When KAu2PSe4 [I222] (under an applied pressure of 4.5 GPa) is calculated with HSE06 hybrid DFT, the calculated band gap is 0.90 eV.

When SrPbBr3Cl [Pmm2] is calculated with DFT (PBEsol) (remark: doubtful: the cell and its end members may not have kept one structure), the energy of mixing from SrPbCl4 and SrPbBr4 in the P4/mmm structure is 7.149 meV/atom.

We ran HISS on LaPt2Cu2 [P4/mmm] and found that its density of states within about 0.2 eV of the Fermi level is 0.276 states/eV per atom.

When Pb3MgSe4 [P4/mmm] is calculated with DFT (PBEsol), the bulk modulus is 54 GPa.

We ran DFT (PBEsol) on Nb4B2SnTe [P-6m2] (uniaxially strained by +2.4% along [11-20]) and found that its density of states within about 0.2 eV of the Fermi level is 0.392 states/eV per atom, its energy relative to the unstrained cell is 4.534 meV/atom and its uniaxial stress, positive in tension is 4.093 GPa.

We ran RS-DDH+SOC on Na2Li2ZrO4 [C2/m] and found that its calculated band gap is 6.38 eV.

When GeSb4Se7 [P-3m1] is calculated with optPBE-vdW, the formation energy is -0.27 eV per atom.

When Cd2Hg2ZnTe5 [Imm2] is calculated with LAK (remark: doubtful: it includes the strain energy of another functional's geometry), the formation energy is -0.36 eV per atom.